First-principles data

compound & symmetry & method & result \\
\hline
monoclinic GdCaLiS$_{3}$ & C2/m, monoclinic & r2SCAN & distance between the nearest lithium and sulfur atoms 2.43 Å; distance between the nearest gadolinium and sulfur atoms 2.71 Å; distance between the nearest calcium and sulfur atoms 2.89 Å \\
monoclinic InYRb$_{2}$Cl$_{6}$ & P2$_{1}$/c, monoclinic & r2SCAN+rVV10 & zz component of the Rb electric-field-gradient tensor in its principal axis system -1.81 ×10²¹ V/m²; EFG asymmetry parameter η at the Rb site 0.67; Rb quadrupolar coupling magnitude 5.84 MHz; position of the highest-frequency peak in the rubidium NQR spectrum 3.13 MHz; zz component of the Y electric-field-gradient tensor in its principal axis system -0.78 ×10²¹ V/m²; EFG asymmetry parameter η at the Y site 0.97 \\
Rb3U3GeSe8 & R-3m & r2SCAN+rVV10 & average Bader charge of Rb 0.80 e; average Bader charge of U 1.93 e; average Bader charge of Ge 0.76 e; average Bader charge of Se -1.12 e \\
triclinic C$_{12}$H$_{6}$N$_{4}$O$_{2}$S & P$\bar{1}$, triclinic & HSE06 & theoretical smallest direct gap 2.37 eV; theoretical SOC-corrected band gap 2.34 eV \\